Simulation summary

DFT (r2SCAN) run on PdSSe (space group No. 198) (remark: doubtful: it includes the strain energy of another functional's geometry) finished: ΔH_mix relative to PdSe2 (Pa-3) and PdS2 (Pa-3) = 20.01 meV per atom